First-principles data

Formula & Space group & Case & Functional & Result \\
\hline
Ti8Si5Ge3 & P2/m & +2% uniaxial strain along [001] & DFT-r2SCAN & density of states within about 0.4 eV of the Fermi energy 0.506 states/eV per atom \\
PtPb$_{2}$ & #157 & - & WC & density of states within about 0.4 eV of the Fermi energy 0.539 states/eV per atom \\
orthorhombic FeSe & Cmme & +1.5% biaxial strain in the (001) plane, other dimensions held & DFT (LDA) & density of states within about 0.4 eV of the Fermi energy 0.733 states/eV per atom; maximum spin magnetic moment on a single atom 1.778 Bohr magnetons \\
MnFeCoPt & #25 & - & DFT-PBEsol & density of states within about 0.4 eV of the Fermi energy 1.066 states/eV per atom; maximum spin magnetic moment on a single atom 2.609 Bohr magnetons \\
Ga$_{4}$Al$_{2}$N$_{3}$As$_{3}$ & #156 & - & MS2 & density of states within about 0.4 eV of the Fermi energy 0.065 states/eV per atom \\
W$_{5}$Ge$_{3}$Si$_{7}$ & #42 & uniaxial strain ∥ [100]: +2% & AM05 & density of states within about 0.4 eV of the Fermi energy 0.172 states/eV per atom \\
NaLaPd$_{10}$ & #191 & - & optB88-vdW & density of states within about 0.4 eV of the Fermi energy 0.823 states/eV per atom \\
VNbO$_{4}$ & #51 & uniaxial strain ∥ [010]: -3% & DFT-PBE & density of states within about 0.4 eV of the Fermi energy 0.424 states/eV per atom; spin polarization near the Fermi level 49.36 %; maximum spin magnetic moment on a single atom 1.073 Bohr magnetons; strain-induced change in total energy 9.594 meV atom⁻¹; stress along the uniaxial loading direction (positive for tension) -5.461 GPa \\
NiAs-type CrTe & #194 & spin-unpolarized & DFT (LDA) & density of states within about 0.4 eV of the Fermi energy 1.143 states/eV per atom \\
TiTaSi$_{4}$ & #12 & +1% biaxial strain in (001), no Poisson relaxation & DFT-PBEsol & density of states within about 0.4 eV of the Fermi energy 0.418 states/eV per atom; strain-induced change in total energy 2.772 meV atom⁻¹; avg. in-plane stress (+ = tension) 3.141 GPa \\
Hf$_{2}$Ti$_{5}$N$_{7}$ & #71 & biaxial ε$_{∥}$ = -2.4%, (001) plane & DFT-PBE & density of states within about 0.4 eV of the Fermi energy 0.369 states/eV per atom \\
ZrMo$_{3}$Se$_{3}$Te$_{5}$ & #6 & - & PBE+D3(BJ) & density of states within about 0.4 eV of the Fermi energy 0.466 states/eV per atom \\
Co$_{3}$Ag$_{2}$Cu & #156 & - & DFT-r2SCAN & density of states within about 0.4 eV of the Fermi energy 0.626 states/eV per atom; spin polarization near the Fermi level -56.20 %; maximum spin magnetic moment on a single atom 2.053 Bohr magnetons \\
MgTi$_{11}$Si$_{8}$ & #83 & - & DFT (LDA) & density of states within about 0.4 eV of the Fermi energy 0.747 states/eV per atom \\
Cu$_{2}$ZnPbS$_{4}$ & #31 & - & SCAN & density of states within about 0.4 eV of the Fermi energy 0.386 states/eV per atom \\
TaMo3S6Se2 & Pm & +2% biaxial strain in the (001) plane & GFN1-xTB (tight binding) & density of states within about 0.4 eV of the Fermi energy 0.342 states/eV per atom \\